Crystal	Symmetry	Functional	Result
Ca4AsTe2Br	P2/m	r2SCAN+rVV10	mean Bader charge on calcium atoms 1.47 e; mean Bader charge on arsenic atoms -2.02 e; mean Bader charge on tellurium atoms -1.47 e; mean Bader charge on bromine atoms -0.89 e
La6Sb2As3Se	C2/m	r2SCAN+rVV10	resistivity × MFP, worst axis 50.6 ×10⁻¹⁶ Ω m²
SrAg3Ge	P4/nmm	r2SCAN	ħω_p (intraband, unscreened) 4.18 eV; lowest of the three principal unscreened plasma energies 3.50 eV; lowest bulk plasmon energy 8.61 eV; −ε1/ε2 at 633 nm 0.16; solar-weighted absorptance of an optically thick sample 38 %; visible light transmittance of a 10 nm film 23 %
NaMnBrCl2	Cmcm	r2SCAN+U	computed band gap 4.07 eV
Fe7Ni3 intermetallic	C2/m	r2SCAN	second-order elastic constant C44 114 GPa; second-order elastic constant C55 100 GPa; second-order elastic constant C66 117 GPa; second-order elastic constant C15 -18.7 GPa; second-order elastic constant C25 -2.3 GPa; second-order elastic constant C35 14.6 GPa
MgHg3Cl8	R-3m	HSE06	computed band gap 3.39 eV
Au2GaAl6	Immm	r2SCAN	L* value 74; color coordinate a* -2; b* coordinate in CIELAB colour space -12; CIELAB chroma C* 12
rubidium lithium lead bromide (RbLiPb2Br6)	R3	r2SCAN+rVV10	energy above the hull (EAH) 78 meV atom⁻¹; cohesive energy 3.08 eV per atom; crystal density 4.76 g/cm^3; ΔHf (incl. SOC) -1.271 eV per atom
Ta2NiZn3 intermetallic	P63/mmc	r2SCAN	ħω_p (intraband, unscreened) 3.19 eV; lowest of the three principal unscreened plasma energies 3.07 eV; lowest bulk plasmon energy 17.93 eV; −ε1/ε2 at 633 nm 0.09; solar-weighted absorptance of an optically thick sample 41 %; visible light transmittance of a 10 nm film 26 %
C8H10CdClN5O2S2	P21	r2SCAN+rVV10 shifted to the HSE06 gap	long-wavelength index of refraction 1.85; optical dielectric constant 3.44; index of refraction n for 589 nm light 1.91; long-wavelength Δn 0.157; Δn at 589 nm 0.191; constringence 18
NiP4O12	C2/c	r2SCAN+U	hole effective mass perpendicular to the ab plane 2.4 m_0; hole effective mass along [100] 7.0 m_0; mh* along b 8.9 m_0
Y2IrCu3Ga4	P-4m2	r2SCAN	imaginary part of the interband dielectric function at 3 eV 9.3; imaginary part of the interband dielectric function at 5 eV 8.9
Mg6Ag3Ga intermetallic	P21/m	r2SCAN	V/N 18.8 Å^3/atom
KYbBi intermetallic	P4/nmm	r2SCAN+rVV10	formation energy -0.79 eV per atom
Ca2In17 intermetallic	R-3m	r2SCAN	spectral reflectance R(λ) at 450 nm 79 %; spectral reflectance R(λ) at 550 nm 82 %; spectral reflectance R(λ) at 633 nm 82 %; spectral reflectance R(λ) at 650 nm 82 %
CrGe2Br6	C2/m	r2SCAN+U+rVV10	effective electron mass in the a direction 0.89 m_0; b-axis electron effective mass 2.3 m_0; electron effective mass perpendicular to the ab plane 32 m_0
platinum tin sulfide (PtSn3S8)	R-3m	r2SCAN+rVV10	compression modulus 37 GPa
barium lanthanum fluoride (BaLa2F8)	C2/m	r2SCAN	mean Ba Bader volume 22.6 Å3; mean La Bader volume 17.3 Å3; mean F Bader volume 13.4 Å3
Ag3IrBr2F6	C2/m	r2SCAN	maximum spin moment within an atomic sphere 0.71 μB
EuAu3(CN)6·3H2O	P63/mcm	r2SCAN+rVV10	nitrogen electric field gradient (Vzz) -7.13 ×10²¹ V/m²; η of the EFG at N 0.07; N NQCC (absolute value) 3.53 MHz; frequency of the uppermost N NQR line 2.70 MHz; hydrogen electric field gradient (Vzz) 3.83 ×10²¹ V/m²; η of the EFG at H 0.14
Sr3Rh2O7	I4/mmm	r2SCAN	ħω_p 2.99 eV; RMS Fermi velocity 3.42 ×10⁵ m/s; bulk resistivity × electron mean free path 20.1 ×10⁻¹⁶ Ω m²; smallest intraband plasma frequency 0.30 eV; maximum plasma energy ħω_p 3.65 eV; ρ0λ along the best axis 13.5 ×10⁻¹⁶ Ω m²
Ag2Hg7P8I6	C2/m	r2SCAN+rVV10	second-order elastic constant C46 0.7 GPa
TaW	C2/m	r2SCAN	shortest W–W distance 2.75 Å; Ta–W nearest-neighbor distance 2.76 Å
C5H9LiO2	P21/c	r2SCAN+rVV10	H–C nearest-neighbor distance 1.09 Å; C–O nearest-neighbor distance 1.26 Å; Li–O nearest-neighbor distance 1.90 Å
KLaSiO4	Pnma	r2SCAN	mean K Bader volume 16.6 Å3; mean La Bader volume 18.2 Å3; mean Si Bader volume 2.8 Å3; mean O Bader volume 14.9 Å3
K(HF)(H2PO4)	P21/c	r2SCAN	second-order elastic constant C11 31.4 GPa; second-order elastic constant C12 15.2 GPa; second-order elastic constant C13 18.4 GPa; second-order elastic constant C22 36.0 GPa; second-order elastic constant C23 19.5 GPa; second-order elastic constant C33 35.2 GPa
C13H16N2O9	P21	r2SCAN+rVV10	electron occupation of the 2p subshell per nitrogen atom 3.5; centroid of the occupied N 2p PDOS (E_VBM = 0) -5.82 eV
MgZnSi2As4	I-4	r2SCAN shifted to the HSE06 gap	ordinary refractive index at 589 nm 3.59; refractive index for 589 nm light polarised parallel to the c-axis 3.65
SrAuAs	P63/mmc	r2SCAN	spectral reflectance R(λ) at 450 nm 45 %; spectral reflectance R(λ) at 550 nm 49 %; spectral reflectance R(λ) at 633 nm 41 %; spectral reflectance R(λ) at 650 nm 39 %
SrIF	P4/nmm	HSE06	computed direct gap Eg^dir 5.53 eV; computed band gap including spin-orbit coupling 5.17 eV; computed Eg^dir (with SOC) 5.17 eV
Cs3Sn2Br4Cl3	Immm	r2SCAN+rVV10	effective mass of electrons 0.20 m_0
scandium zirconium ruthenium silicide (Sc2ZrRu3Si3)	Amm2	r2SCAN	D(EF) 0.28 per eV per atom